Calculated properties

| Formula | Symmetry | Case | Method | Remark | Substitution energy [eV] |
|---|---|---|---|---|---|
| Cd8Se3Te5 | Cm, monoclinic | Zn_{Cd} (site 5 of 5), 1 in 16 | r2SCAN+rVV10 | doubtful: it includes the strain energy of another functional's geometry | -0.03 |
| Na2HgSnSe4 | I-4 | In substituting for Hg, 1 in 4 | r2SCAN+D3(BJ) | doubtful: it includes the strain energy of another functional's geometry | -0.23 |
| CaLa3Pt8 | Cm, monoclinic | K_{La} (next to 1 Ca, 3 La and 12 Pt), 1 in 9 | PET-OMat-S (machine-learned potential) | - | 2.11 |
| Ti6RhCu | Fmmm | Ag substituting for Cu, 1 in 4 | MACE-MPA-0 (machine-learned potential) | - | 0.49 |
| Fr3Cu3As2 | R-3m | Ge substituting for As, 1 in 8 | PBEsol | - | 1.42 |
| KAgCdSe2 | P-1 | Li substituting for Ag (site 2 of 2), 1 in 6 | HSE06 | doubtful: it includes the strain energy of another functional's geometry | -1.32 |
| Co3Si2 | P-3m1 | Al substituting for Si, 1 in 12 | PET-MAD-S 1.6 (machine-learned potential) | - | 0.90 |
| MnZnGa2 | P4/mmm, tetragonal | Hg_{Zn}, 1 in 8 | r²SCAN | - | 0.91 |
| Bi4Sb2Se4Te5 | P1, triclinic | P_{Sb} (next to 4 Se and 2 Te), 1 in 4 | MACE-MPA-0+D3(BJ) (machine-learned potential) | - | 1.09 |
| tetragonal scheelite bismuth vanadium tetraoxide | I4_1/a, tetragonal | Ni_{Bi}, 1 in 4 | r2SCAN+rVV10 | - | 3.42 |
| NbRhNi4 | F-43m, cubic | Cr_{Nb}, 1 in 4 | PBEsol | - | 2.37 |
| Rh (elemental rhodium) | - | Ir_{Rh}, 1 in 27 | r²SCAN | - | -0.10 |
| Zn3Al2Sn3N8 | P-4, tetragonal | Ga_{Al} (site 2 of 2), 1 in 4 | LDA | doubtful: it includes the strain energy of another functional's geometry | 1.86 |
| MgCrGaS4 | Imma, orthorhombic | As_{S} (next to 1 Cr, 2 Ga and 1 Mg), 1 in 16 | PET-OMat-S (machine-learned potential) | - | 2.04 |
| half-Heusler TiPtGe | F-43m | Zn substituting for Ti, 1 in 8 | PBEsol | - | 2.54 |
| Ti2WCuAl8 | Amm2 | Hg substituting for Al (next to 6 Al, 2 Cu, 2 Ti and 2 W), 1 in 24 | HSE06 | doubtful: it includes the strain energy of another functional's geometry | 0.80 |